Calculated properties

1. amorphous SiO2 of low density, one H2 molecule, at one cell's bottleneck, in a ring of 10 Si and 10 O atoms, centred 2.84 Å from the nearest atom of the undisturbed glass, closest contact H to O 2.56 Å: rev-vdW-DF2 on r2SCAN+rVV10 geometries (remark: not checked against measurements; the glass is a bond-switching model; the top is approximate, as no saddle converged) barrier to permeation (highest point of the easiest path through the glass, relative to the free gas) -0.06 eV, barrier to diffusion (highest point of the easiest path through the glass, relative to the lowest site) 0.02 eV
2. non-crystalline SiO2 with 1 mol of OH per 6 mol of Si (simulation cell Si36O75H6), one HCl molecule, diffusion bottleneck in a single cell, its center 2.42 Å from the closest atom of the guest-free glass, closest contact d(H–O) = 2.29 Å: r2SCAN+rVV10 (remark: not checked against measurements; the glass is a bond-switching model; a lower path may be missing) barrier to permeation (highest point of the easiest path through the glass, relative to the free gas) 0.30 eV, barrier to diffusion (highest point of the easiest path through the glass, relative to the lowest site) 0.85 eV, zero-point correction to the barrier to permeation 0.05 eV
3. OSG network (SiCOH) of composition Si27C18O45H54 with 1.5 silicon atoms per CH3 group, one Cl2 molecule, diffusion bottleneck in a single cell, its center 1.81 Å from the closest atom of the guest-free glass, closest contact d(Cl–H) = 2.61 Å: r2SCAN+rVV10 (remark: not checked against measurements; the glass is a bond-switching model; for the intact gas, which may also react with the glass; a lower path may be missing; the top is approximate, as no saddle converged) barrier to permeation (highest point of the easiest path through the glass, relative to the free gas) 0.65 eV, barrier to diffusion (highest point of the easiest path through the glass, relative to the lowest site) 0.98 eV, zero-point correction to the barrier to permeation 0.03 eV
4. BPSG (Si28B6P4O75 model, Si:B:P = 14:3:2), one Ne atom, at the limiting constriction of one cell, ringed by 5 Si, 1 B, 1 P and 7 O atoms, centre 2.04 Å from the nearest atom of the unperturbed matrix, nearest contact Ne–O at 2.45 Å: r2SCAN on r2SCAN+rVV10 geometries (remark: not checked against measurements; the glass is a bond-switching model; the top is approximate, as no saddle converged) barrier to permeation (highest point of the easiest path through the glass, relative to the free gas) 0.33 eV, barrier to diffusion (highest point of the easiest path through the glass, relative to the lowest site) 0.39 eV